Calculated properties

LaMn3Rh3P4 (space group P-6m2) by r2SCAN -> average DOS within approximately ±0.4 eV of the Fermi level 0.521 states/eV per atom, spin polarization around the Fermi energy -14.35 %, largest local magnetic moment (spin contribution) 2.588 Bohr magnetons
BaAu3Si (space group I4mm), platinum atom occupying a gold lattice site (Pt_{Au}) (9-fold site), 1/15 substitution by r2SCAN -> unit-cell edge length a 4.688 Å, c-axis length 10.23 Å, avg. dopant–NN distance 2.273 Å, change in average atomic volume -0.614 %
GaAl5P6 (space group R3), neutral Ga vacancy, 48-atom cell by r2SCAN -> calculated widest gap in the density of states around E_F 1.562 eV, calculated highest occupied to lowest unoccupied eigenvalue gap 0.400 eV
Au3InSnBi (space group R3), neutral hydrogen in an interstitial position (H_{i}), 24-site supercell by PBEsol -> largest displacement of a host atom 0.167 Å
Cd4SSe2Te (space group Amm2) by PBEsol -> bulk modulus 50 GPa
Ga3AlP2As2 (space group Fmm2), neutral Ga vacancy (site 1 of 2), 32-atom cell, from the pure elements by PBEsol -> E_form 3.8 eV
Ru3Co2Cu (space group Amm2), (010) face, d_slab = 7.9 Å by PET-OMat-S (machine-learned potential) -> specific surface energy 2.5 J/m2
Hf3S5Te (space group P31m), 2D sheet, 1 layer thick by r2SCAN (remark: doubtful: it includes the strain energy of another functional's geometry) -> E_form -1.7 eV/atom
kesterite-type Cu2ZnGeTe4 by r2SCAN+rVV10 -> calculated widest gap in the density of states around E_F 0.281 eV, calculated highest occupied to lowest unoccupied eigenvalue gap 0.031 eV
Ir2Pt2Ni (space group C2/m) by SevenNet-l3i5 (machine-learned potential) -> bulk modulus 238 GPa
SrSnTeO6 (space group P312), (11-20) face, d_slab = 10.7 Å by HISS+SOC -> valence band maximum below the vacuum level 8.6 eV
NaLi2AsO4 (space group Pmn2_1), (010) face, d_slab = 10.4 Å by HISS -> calculated VBM–CBM gap 6.9 eV